DFT results

1. TiN(111)/o-Hf<sub>0.5</sub>Zr<sub>0.5</sub>O<sub>2</sub>/TiN(111) capacitor with 5.6 excess O atoms/nm², La on Zr's site (2.9 Å into the orthorhombic Hf0.5Zr0.5O2 from the electrode's outer plane that the polarization points away from; nearest its centre are La at 0.0 Å, O at 2.2 Å and O at 2.3 Å) in a stack: PBEsol on r²SCAN geometries (remark: atoms' shifts narrowly missed their lab check; one small model of the interface; the oxide has a head-to-head domain wall) initial-state O 1s binding-energy shift caused by the defect (one atom 2.2 Å from the defect's centre) -0.38 eV, initial-state O 1s binding-energy shift caused by the defect (one atom 2.3 Å from the defect's centre) -0.34 eV, initial-state O 1s binding-energy shift caused by the defect (one atom 2.4 Å from the defect's centre, the 3rd highest in value of 3 sorts there) -0.38 eV, initial-state O 1s binding-energy shift caused by the defect (one atom 2.4 Å from the defect's centre, the 2nd highest in value of 3 sorts there) -0.32 eV, initial-state O 1s binding-energy shift caused by the defect (one atom 2.4 Å from the defect's centre, the highest in value of 3 sorts there) -0.24 eV, initial-state O 1s binding-energy shift caused by the defect (one atom 2.5 Å from the defect's centre) -0.24 eV
2. HfSiO4 on Si(001), Si dangling bond (backed by two Si and one O) (charge +1; 1.1 Å into the Si from the interface; nearest its centre are Si at 0.0 Å, O at 1.6 Å and Si at 2.3 Å) in a stack: PBEsol on HSE06 geometries (remark: atoms' shifts narrowly missed their lab check; one small model of the interface) initial-state O 1s binding-energy shift caused by the defect (one atom 3.6 Å from the defect's centre) 0.19 eV, initial-state Si 2p binding-energy shift caused by the defect (mean over 2 atoms 3.7 Å from the defect's centre) 0.28 eV, initial-state O 1s binding-energy shift caused by the defect (one atom 3.7 Å from the defect's centre) 0.21 eV, initial-state Si 2p binding-energy shift caused by the defect (one atom 3.8 Å from the defect's centre, the lower in value of 2 sorts there) 0.30 eV, initial-state Si 2p binding-energy shift caused by the defect (one atom 3.8 Å from the defect's centre, the higher in value of 2 sorts there) 0.36 eV, initial-state Si 2p binding-energy shift caused by the defect (mean over 2 atoms 3.9 Å from the defect's centre) 0.25 eV
3. SiO<sub>2</sub>/4H-SiC (polar faces), Si dangling bond (backed by three O) with Sb in place of the Si (charge 0; 4.8 Å into the amorphous SiO2 from the interface at the Si face (0001) of 4H-SiC; nearest its centre are Sb at 0.0 Å, O at 1.9 Å and O at 1.9 Å) in a stack: PBEsol on HSE06 geometries (remark: atoms' shifts narrowly missed their lab check; one small model of the interface) initial-state O 1s binding-energy shift caused by the defect (one atom 1.9 Å from the defect's centre, the lower in value of 2 sorts there) -0.30 eV, initial-state O 1s binding-energy shift caused by the defect (one atom 1.9 Å from the defect's centre, the higher in value of 2 sorts there) -0.20 eV, initial-state O 1s binding-energy shift caused by the defect (one atom 2.0 Å from the defect's centre) -0.36 eV, initial-state O 1s binding-energy shift caused by the defect (one atom 2.7 Å from the defect's centre) 0.15 eV, initial-state O 1s binding-energy shift caused by the defect (one atom 2.9 Å from the defect's centre) 0.25 eV, initial-state Si 2p binding-energy shift caused by the defect (one atom 3.0 Å from the defect's centre) -0.17 eV